Simulation summary

## monoclinic In7As2Sb5 (C2/m), neutral vacancy on the In sublattice (site 1 of 4), 42-atom cell
PBEsol results
density of states within about 0.4 eV of the Fermi energy: 0.472 states/eV per atom

## monoclinic ScAu4 (C2/m), neutral vacancy on the Au sublattice, 30-atom cell
r2SCAN results
remark: doubtful: the average over energy may be far from the value at the Fermi level itself, and can even change the other way
density of states within about 0.4 eV of the Fermi energy: 0.312 states/eV per atom

## orthorhombic Ba2CuZn3Sn4 (C222), Ge replacing Sn (site 1 of 3), 1 in 12
BEEF-vdW results
density of states within about 0.4 eV of the Fermi energy: 0.340 states/eV per atom

## hexagonal Mg4Ir2GeSi (P-6m2), Al replacing Ge, 1 in 4
HSE06 results
density of states within about 0.4 eV of the Fermi energy: 0.249 states/eV per atom

## trigonal HfTaS2Te2 (P3m1), neutral vacancy on the S sublattice (next to 3 Ta), 24-atom cell
LDA results
density of states within about 0.4 eV of the Fermi energy: 0.408 states/eV per atom

## monoclinic Hf10PtSb5 (C2), neutral H at an interstitial site, 32-atom cell
HSE06 results
density of states within about 0.4 eV of the Fermi energy: 0.434 states/eV per atom

## tetragonal Pd4AuIn3 (P4/mmm)
r2SCAN results
density of states within about 0.4 eV of the Fermi energy: 0.333 states/eV per atom

## hexagonal W2Ru3Ir3 (P-6m2)
r2SCAN+SOC results
density of states within about 0.4 eV of the Fermi energy: 0.528 states/eV per atom

## hexagonal Sr5InGa5 (P-6m2), La replacing Sr (5-fold site), 1 in 15
r2SCAN results
density of states within about 0.4 eV of the Fermi energy: 0.477 states/eV per atom

## monoclinic PdCo3SiGe3 (Cm)
PBEsol results
density of states within about 0.4 eV of the Fermi energy: 0.576 states/eV per atom

## tetragonal TaPd5Al (P4/mmm), Zr replacing Ta, 1 in 4
PBEsol results
density of states within about 0.4 eV of the Fermi energy: 0.228 states/eV per atom

## AlB2-type vanadium diboride, Ni replacing vanadium, 1 in 8
PBEsol results
density of states within about 0.4 eV of the Fermi energy: 0.395 states/eV per atom